DFT results

| crystal | system | functional | remark | O K-edge absorption threshold (taken at a cross-section of 0.25 Mb) [eV] | intensity-weighted mean energy of the O K-edge absorption (528–548 eV) [eV] | O K-edge XAS peak position (1st of 2 peaks) [eV] | photon energy of O K-edge absorption peak 2 of 2 [eV] |
|---|---|---|---|---|---|---|---|
| amorphous InGaZnO4 | O atom (neighbours Ga at 1.86 Å (which has 4 O), Ga at 1.90 Å (4 O), Ga at 2.00 Å (5 O)), defect-free, quenched sample 4, 1 eV broadening, energy scale calibrated to ZnO's measured peak | r2SCAN with half a core hole | such values missed their lab check; a learned potential made the glass | 532.81 | 539.31 | 535.3 | 537.6 |